{"compound": "methylated amorphous SiO2 (a model of SiOCH), with 2.8 Si-CH3 and 1.4 OH per nm²", "system": "RuO4 adsorbed on a full inhibitor layer of bis(dimethylamino)dimethylsilane (bound by SiMe2(NMe2)2 + H* → SiC4H12N* + C2H7N; 0.7 per nm²), 1.45 nm² cell", "method": "r2SCAN+rVV10", "remark": "not checked against measurements; one patch of a glass that a learned potential made; the slab may have a lower form", "molecular adsorption energy (negative if bound) [eV]": -0.56}